Computed values

| Crystal | Symmetry | Case | Method | Result |
|---|---|---|---|---|
| La2Sn2O7 | Fd-3m | -2% uniaxial strain along [001] | DFT-PBEsol | hole conductivity effective mass (directional harmonic mean) 0.995 m₀; strain energy 3.473 meV/atom; longitudinal stress in uniaxial tension (+) or compression (−) -3.913 GPa |
| Sr₃MgFe₂O₉ | P3̄m1 | -4.5% (0001) biaxial strain | SOGGA11 | hole conductivity effective mass (directional harmonic mean) 1.264 m₀; highest spin moment of any atom 2.127 μB |